Computed values

BLYP run on NiCuSn2 (space group P-3m1), Pb substituting for Sn, 1 in 18 finished: electronic density of states near the Fermi level (within about 0.4 eV) = 0.409 states/eV per atom
HSE12s run on TaV5Ni2 (space group P-4m2) finished: electronic density of states near the Fermi level (within about 0.4 eV) = 0.850 states/eV per atom
TPSS run on ZrGe2 (space group P6_222, no. 180) finished: electronic density of states near the Fermi level (within about 0.4 eV) = 0.439 states/eV per atom
HSE06 run on MoHf2Ti2C5 (space group R-3m, no. 166) finished: electronic density of states near the Fermi level (within about 0.4 eV) = 0.171 states/eV per atom
r2SCAN run on γ-Nb4N3 (space group I4/mmm, no. 139) finished: electronic density of states near the Fermi level (within about 0.4 eV) = 0.376 states/eV per atom
r2SCAN run on SnZnRh (space group F-43m, no. 216), neutral interstitial zinc, supercell of 24 atoms finished: electronic density of states near the Fermi level (within about 0.4 eV) = 0.391 states/eV per atom
PBEsol run on CrV6Ge (space group Pm-3, no. 200), neutral germanium antisite on the chromium site, supercell of 32 atoms finished: electronic density of states near the Fermi level (within about 0.4 eV) = 0.968 states/eV per atom
PBEsol run on Cr3CAs (space group Cmcm, no. 63) (remark: not the ground state) finished: electronic density of states near the Fermi level (within about 0.4 eV) = 1.015 states/eV per atom, spin polarization near E_F = -0.86 %, largest on-site spin moment = 0.544 Bohr magnetons
r2SCAN+D3(BJ)-ATM run on SrPt3 (space group R-3m), neutral Pt vacancy (site 3 of 3), 36-atom cell finished: electronic density of states near the Fermi level (within about 0.4 eV) = 0.542 states/eV per atom
PBEsol run on Al5Mo (space group P6_322, no. 182), niobium at the aluminum position (site 2 of 3), on 1 of 40 sublattice sites finished: electronic density of states near the Fermi level (within about 0.4 eV) = 0.255 states/eV per atom
PBEsol run on Ti6GaSi (space group P-6m2), neutral Ga-on-Ti antisite (site 1 of 2), 24-atom cell finished: electronic density of states near the Fermi level (within about 0.4 eV) = 0.983 states/eV per atom
r2SCAN+rVV10 run on Sn3Hf5 (space group P6_3/mcm, no. 193), neutral interstitial boron, supercell of 32 atoms finished: electronic density of states near the Fermi level (within about 0.4 eV) = 0.516 states/eV per atom
BEEF-vdW run on MoTi3C3 (space group Cmcm, no. 63) finished: electronic density of states near the Fermi level (within about 0.4 eV) = 0.399 states/eV per atom
HSE06 run on CuIr2Ta (space group I4/mmm, no. 139) finished: electronic density of states near the Fermi level (within about 0.4 eV) = 0.380 states/eV per atom
PBEsol run on Ga2PtIrBa (space group P4/nmm, no. 129), neutral gallium antisite on the iridium site, supercell of 30 atoms finished: electronic density of states near the Fermi level (within about 0.4 eV) = 0.497 states/eV per atom
BEEF-vdW run on SrLa3Zn2 (space group P4/mmm) finished: electronic density of states near the Fermi level (within about 0.4 eV) = 1.256 states/eV per atom